Computed values

cubic intermetallic MgFePdPt [F-43m, cubic] was studied in r²SCAN, where its magnetization equals 0.74 T and its spin polarization at the Fermi level equals -54 %.

Within r²SCAN+rVV10, monoclinic calcium scandium antimonide (Ca2Sc3Sb4) [P2_1/c, monoclinic] is found to have a magnetization of 0.047 T and a spin polarization at the Fermi level of 63 %.